Calculated properties

Calculations on an O atom (bonded to C, and to 2 La of the surface) of intact adsorbed HCOOH on hexagonal La2O3 with a bare (0001) surface (coverage 0.83 per nm²) with PBEsol ΔSCF on r2SCAN+rVV10 geometries (remark: not checked against measurements; at best metastable, as a reacted form is lower; a bond of the surface opens; a little less sure, as it converged slowly) yield a core-level O 1s binding-energy shift (relative to O bonded to C in gaseous HCOOH) of -3.68 eV.

With PW6B95-D3(BJ)//ωB97X-D3(BJ), we obtain for the gas-phase protolysis SiHClF2 + HF → SiHF3 + HCl (remark: the same calculation in ωB97M-V missed its lab check on activation energies) an activation enthalpy at 298 K (from separated reactants, singlet path) of 94.7 kJ/mol.

Calculations on gaseous CoCl(NH2) (name: amidochlorocobalt) with binary-encounter-Bethe (BEB) theory on G0W0 levels//ωB97X-D3(BJ) (remark: not checked against measurements) yield a total electron-impact ionization cross section at 10 eV of 0.00733 Å², a total electron-impact ionization cross section at 12 eV of 0.418 Å², a total electron-impact ionization cross section at 15 eV of 1.62 Å², a total electron-impact ionization cross section at 20 eV of 3.61 Å², a total electron-impact ionization cross section at 30 eV of 6.37 Å² and a total electron-impact ionization cross section at 50 eV of 8.85 Å².

With r2SCAN, we obtain for vacancy-mediated sodium diffusion in niobium nitride (Nb2N) (space group P-31m, No. 162) (on Nb's site, paired with a vacancy of Nb, rich limits set by the pure elements or spontaneous vacancies, ignoring other compounds) (remark: this method missed its lab check; diffusion in real samples may be far faster) an activation energy of diffusion with equilibrium vacancies (Nb-rich) of 6.18 eV and an activation energy of diffusion with equilibrium vacancies (N-rich) of 4.60 eV.

With transition-state theory with Eckart tunneling on PBE0-D3(BJ)//ωB97X-D3(BJ), we obtain for the gas-phase ligand exchange NiCp(NO) + Al(CH3)3 → Ni(CH3)(NO) + Al(CH3)2Cp (remark: not checked against measurements; in ωB97M-V at 300 °C it's limited by the products' separation, so only an upper bound; spin-contaminated; overstated, as the saddle lies below the reactants) a log10 of the rate constant in cm³ molecule⁻¹ s⁻¹ (100 °C, high-pressure limit) of -27.1, a log10 of the rate constant in cm³ molecule⁻¹ s⁻¹ (200 °C, high-pressure limit) of -23.0, a log10 of the rate constant in cm³ molecule⁻¹ s⁻¹ (300 °C, high-pressure limit) of -20.3 and a log10 of the rate constant in cm³ molecule⁻¹ s⁻¹ (400 °C, high-pressure limit) of -18.4.

With HSE06, we obtain for indium substituting for hafnium near the interface of amorphous HfO2 on amorphous In3GaZn2O8 (5.6 Å into the amorphous HfO2 from interface 2, at a site bonded to 6 O) (remark: one site in one model; a metastable level; involves a charge at which the stack's own anions bond to each other; this method missed its lab check; includes rebonding) a mass-weighted displacement ΔQ between the charge states (+1/0) of 6.9 amu^½ Å.

With HSE06+D3(BJ), we obtain for V_S + N near the interface of amorphous HfO2 on single-layer WS2 (1.5 Å into the monolayer WS2 from interface 1) (remark: one site in one model; not checked against measurements) a binding energy (positive if bound) relative to a free N atom (charge 0 before and after) of 6.27 eV, a binding energy (positive if bound) relative to a free N atom (charge -1 before and after) of 7.19 eV, a binding energy (positive if bound) relative to a free N atom (Fermi level at the VBM of monolayer WS2) of 6.31 eV, a binding energy (positive if bound) relative to a free N atom (Fermi level at mid-gap of monolayer WS2) of 6.69 eV and a binding energy (positive if bound) relative to a free N atom (Fermi level at the CBM of monolayer WS2) of 7.19 eV.

Calculations on the arsenic interstitial in magnesium zinc selenide (MgZnSe2) (space group P-4m2, No. 115) (an ordered alloy) with r2SCAN+rVV10 with HSE06 band edges (remark: a lower state may be missing; the guest may have taken a host atom's site; a charge may not be stable; the host's gap may be too narrow) yield a transition level above valence band (+2/+1) of 0.53 eV and a transition level below conduction band (+2/+1) of 2.41 eV.

With PBEsol ΔSCF on r2SCAN+rVV10 geometries, we obtain for a Cl atom (bonded to Ta; Cl-Ta 2.26 Å) of intact adsorbed TaCl5 on hydroxylated α-quartz SiO2(0001) (9.7 geminal OH/nm²) (coverage 0.70 per nm²) (remark: not checked against measurements) a core-level Cl 2p3/2 binding-energy shift (relative to Cl bonded to Ta in gaseous TaCl5, a mean over 5 such atoms) of -0.74 eV.

Calculations on a Zn atom (bonded to 4 O at 1.96 to 2.00 Å) (the lower in coupling of 2 such) in a-InGaZnO (In:Ga:Zn = 1:4:1) (defect-free, quenched sample 3) with r2SCAN (remark: such values missed their lab check; a learned potential made the glass) yield a quadrupole coupling C_Q of ⁶⁷Zn of 17.9 MHz and a field-gradient asymmetry η of 0.88.

With rev-vdW-DF2, we obtain for an ordered monolayer of the sulfonic acid C10H5F17O3S (R-SO3H → RSO3* + H*, R = 1H,1H,2H,2H-perfluorodecyl, H* on a surface anion) on unpassivated (10-10) face of wurtzite ZnO (remark: not checked against measurements; a small difference, which magnifies errors) a reaction energy per added molecule (on going from 1.99 to 2.39 per nm², negative if favourable) of -3.0 eV and a reaction energy per added molecule (on going from 2.39 to 2.98 per nm², negative if favourable) of -3.9 eV.

Calculations on a neutral Cd atom on Ga's site in clean GaAs(110) surface (1.35 nm² cell) with r2SCAN+rVV10 yield a Bader charge of the Cd atom (in the top atomic layer) of 0.50 e, a Bader charge of the Cd atom (in the second atomic layer) of 0.50 e, a Bader charge of the Cd atom (in the third atomic layer) of 0.51 e, a Bader charge of the Cd atom (in the fourth atomic layer) of 0.52 e and a Bader charge of the Cd atom (in the sixth atomic layer) of 0.52 e.

Calculations on AlCpI adsorbed on Al-terminated Ni2Al3(10-11) with r2SCAN+rVV10//rev-vdW-DF2 (remark: the same calculation in rev-vdW-DF2 missed its lab check) yield a formation energy (against Al(s), CH4(g), HI(g) and H2(g)) of 3.69 eV.

Calculations on C on Si's site next to Cl on C's site in 4H-SiC (space group P63mc) (on the hexagonal site of C and the quasi-cubic site of Si, net spin 1 μB at charge +2 and 0 μB at charge +1, in a metastable form at charge +2) with r2SCAN (remark: such energies were too low in their lab check) yield a vertical emission energy if radiative (electron capture at charge +2) of 0.63 eV, a vertical photoionization energy (electron release from charge +1) of 1.65 eV, a vertical emission energy if radiative (hole capture at charge +1) of 0.96 eV and a vertical photoionization energy (hole release from charge +2) of 1.98 eV.

Calculations on the reaction N-H* + Al(OMe)3 → N-Al(OMe)2* + MeOH (first ligand exchange) on β-Si3N4(0001) with 6.0 NH2 and 6.0 NH per nm² (1.50 nm² cell) with r2SCAN+rVV10 yield a highest occupied level of the slab (before the step, relative to vacuum) of -4.24 eV, a lowest unoccupied level of the slab (before the step, relative to vacuum) of -0.54 eV, a highest occupied level of the slab (after the step, with any gaseous product gone, relative to vacuum) of -4.49 eV and a lowest unoccupied level of the slab (after the step, with any gaseous product gone, relative to vacuum) of -0.80 eV.

Calculations on a sulfur substitutional on oxygen adjacent to a tin substitutional on hafnium in baddeleyite-type HfO2 (charge +1, spin 1/2, on the O site with 3 Hf at a mean 2.08 Å, about C1 symmetry, nucleus: O with 3 Hf at 2.08 to 2.14 Å, 2.97 Å from the atom with the most spin) with r2SCAN on HSE06 geometries (remark: this charge is never the stable one) yield a quadrupole coupling eQVzz/h of ¹⁷O of 1.71 MHz and a net spin on the atom (in its Voronoi cell) of 0.032 electrons.

Calculations on cubic ZnS (F-43m) with Cl/(Cl+S) = 6.25% (1.6×10²¹ cm⁻³) (periodic array of neutral dopants, at the undoped r2SCAN lattice, no spin-orbit coupling) with r2SCAN (remark: the same calculation in HSE06 missed its lab check) yield a calculated change in the band gap (undoped host with as many electrons in jellium) of -0.031 eV.

With r2SCAN, we obtain for a free-standing [001] nanowire (d = 1.54 nm) of hafnium silicide (HfSi2) (space group Cmcm, No. 63) (42 atoms per repeat, as Hf14Si28, 300 K, current along the wire) (remark: not checked against measurements; partly reconstructed from the ideal cut) a ballistic conductance of 5.68 G₀, a ballistic conductance per cross-sectional area of 0.235 ×10¹⁵ S/m², a ratio to the bulk's ballistic conductance per area of 0.564 and a ratio to the bulk's conductivity (at the same constant relaxation time) of 0.307.

Calculations on a magnesium substitutional on aluminum in rhombohedral LaAlO3 (space group R-3c, No. 167) (net spin 1 μB at charge 0 and 0 μB at charge -1) with HISS (remark: this method missed its lab check) yield a transition level above valence band (0/-1) of 0.63 eV and a transition level below conduction band (0/-1) of 5.53 eV.

Calculations on F bound to the W vacancy in tungsten carbide (WC) (space group P-6m2, No. 187) (F next to 2 W and 6 C) with r2SCAN (remark: not checked against measurements) yield a binding energy of interstitial F to the vacancy (positive if they attract, without zero-point energy) of 3.41 eV and a binding energy of interstitial F to the vacancy (positive if they attract, with zero-point energy) of 3.45 eV.

Calculations on a substitutional beryllium dopant adjacent to the hydrogen interstitial in cubic diamond (C) (charge 0, Cs symmetry, local vibrational mode: the highest of 3, an asymmetric C-H-Be stretch) with r2SCAN (remark: may depend on the cell's size and k-points) yield an isotope shift of the harmonic wavenumber (D in place of the defect's H) of -782.5 cm-1, a harmonic H/D wavenumber ratio (D in place of the defect's H) of 1.366 and an isotope shift of the harmonic wavenumber (¹³C in place of ¹²C at a C 1.10 Å from the defect's H) of -4.5 cm-1.

Calculations on La on Al's site next to a vacancy of O in α-Al2O3 (space group R-3c) (net spin 0 μB at charge 0 and 1 μB at charge -1) with HSE06 (remark: such values missed their lab check) yield an emission width at 0 K (hole capture at charge -1) of 0.64 eV.

Calculations on a free-standing 1.19 nm thick (101) film of MoSi2 (space group I4/mmm) (12 atomic layers, both faces Si-terminated and cut 0.99 Å above the next Mo layer, with 7.4 O atoms/nm² adsorbed in an ordered layer on the top face) with r2SCAN yield a density of states at the Fermi level (per atom of the conductor) of 0.599 states/(eV atom).

Calculations on an O atom (neighbours Ga at 1.87 Å (which has 4 O), Ga at 1.93 Å (3 O), Zn at 2.10 Å (4 O); 2.94 Å from the defect) at an O vacancy (charge 0; the missing O was bonded to 2 Ga and 1 Zn; nearest metals Ga at 1.2 Å, Ga at 1.6 Å, Zn at 2.1 Å, Zn at 2.8 Å and Ga at 3.2 Å) in amorphous Ga-Zn oxide (Ga:Zn = 1:1) (1 eV broadening, energy scale calibrated to ZnO's measured peak) with r2SCAN with half a core hole (remark: such values missed their lab check; a learned potential made the glass) yield an onset of the O K-edge absorption (where the cross-section reaches 0.25 Mb) of 532.28 eV, a centroid of the O K-edge absorption (over 528 to 548 eV) of 538.72 eV, a peak energy of the O K-edge absorption (1st of 4 peaks) of 534.8 eV, a peak energy of the O K-edge absorption (2nd of 4 peaks) of 537.5 eV, a peak energy of the O K-edge absorption (3rd of 4 peaks) of 539.4 eV and a peak energy of the O K-edge absorption (4th of 4 peaks) of 546.9 eV.

With DD-PBE0 on HSE06 geometries, we obtain for a lanthanum substitutional on zirconium adjacent to a tungsten substitutional on hafnium in hafnium zirconium oxide (HfZrO4) (space group Pc, No. 7) (polar orthorhombic phase, Hf and Zr in alternate (001) planes, charge -2, spin 3/2, about C1 symmetry, nucleus: W with 6 O at 2.05 to 2.21 Å, part of the defect and with the most spin) a net spin on the atom (in its Voronoi cell) of 2.122 electrons.

Calculations on atomic nitrogen adsorbed on Ti5Si3(0001) exposing both Si and Ti atoms with rev-vdW-DF2 (remark: this method missed its lab check; the program warned about an electronic state; an adsorbed atom has sunk below the surface) yield a formation energy (against NH3(g) and H2(g)) of -3.50 eV.

Calculations on vacancy-mediated yttrium diffusion in RhAl intermetallic (space group Pm-3m, No. 221) (on Al's site, paired with a vacancy of Al, rich limits set by the pure elements or spontaneous vacancies, ignoring other compounds) with optB86b-vdW on r2SCAN geometries (remark: the same calculation in r2SCAN missed its lab check; an upper bound; diffusion in real samples may be far faster) yield an activation energy of diffusion with equilibrium vacancies (Rh-rich) of 1.74 eV and an activation energy of diffusion with equilibrium vacancies (Al-rich) of 3.47 eV.

With r2SCAN+rVV10, we obtain for a wurtzite Al0.67Sc0.33N(0001) thin-film capacitor with its top and bottom Pt(111) electrodes shorted together (8 cation planes thick, ordered alloy with zigzag chains of the rarer cation, fcc Pt strained to fit the film, abrupt single-domain model, polarized from bottom to top, with one added N atom in the layer of cation plane 3 from the bottom, one per 55 Å², neutral cell, planes counted from the interface that the polarization points away from) (remark: not checked against measurements) a mean cation Bader charge in cation plane 7 of 2.23 e and a mean cation Bader charge in cation plane 8 of 2.19 e.

Calculations on an O atom (neighbours Ga at 1.82 Å (which has 4 O), Ga at 1.83 Å (4 O), Zn at 2.03 Å (4 O)) in amorphous GaZnO_x (Ga/Zn = 2/1) (defect-free, quenched sample 3, 1 eV broadening, energy scale calibrated to ZnO's measured peak) with LAK with a full core hole on r2SCAN geometries (remark: such values missed their lab check; a learned potential made the glass) yield an onset of the O K-edge absorption (where the cross-section reaches 0.25 Mb) of 532.40 eV, a centroid of the O K-edge absorption (over 528 to 548 eV) of 538.74 eV, a peak energy of the O K-edge absorption (1st of 4 peaks) of 533.8 eV, a peak energy of the O K-edge absorption (2nd of 4 peaks) of 535.7 eV, a peak energy of the O K-edge absorption (3rd of 4 peaks) of 539.7 eV and a peak energy of the O K-edge absorption (4th of 4 peaks) of 544.7 eV.

With HSE06, we obtain for a phosphorus substitutional on nitrogen adjacent to a native gallium interstitial in wurtzite GaN (net spin 0 μB at charge +3 and 1 μB at charge +2, in a metastable form at charge +3) (remark: one charge is never the lowest (negative U); such values missed their lab check) a relaxation energy (charge +3, from the geometry of charge +2) of 0.88 eV, a Huang Rhys factor (charge +3, from the geometry of charge +2) of 36, an effective phonon energy (charge +3, along the +3/+2 configuration coordinate) of 21 meV, a relaxation energy (charge +2, from the geometry of charge +3) of 0.69 eV, a Huang Rhys factor (charge +2, from the geometry of charge +3) of 34 and an effective phonon energy (charge +2, along the +3/+2 configuration coordinate) of 17 meV.

Calculations on gaseous Y(NHMe)3⁺ (doublet, cation of: tris(methylamido)yttrium) with ωB97X-D3(BJ) yield a shortest Y-N distance (center to ligand) of 2.080 Å, a longest Y-N distance (center to ligand) of 2.421 Å, a smallest N-Y-N angle of 101 degrees and a largest N-Y-N angle of 120 degrees.

Calculations on a manganese substitutional on magnesium in magnesium oxide (MgO) (space group Fm-3m, No. 225) (charge +2, spin 3/2, about Oh symmetry, nucleus: Mn with 6 O at 1.93 Å, part of the defect and with the most spin) with r2SCAN on HSE06 geometries (remark: transition-metal guests' couplings missed their lab check; the orbital term is left out, and may be large) yield an isotropic ⁵⁵Mn hyperfine coupling a of -106 MHz and an axial ⁵⁵Mn hyperfine coupling b (A∥ = a + 2b) of 0.00 MHz.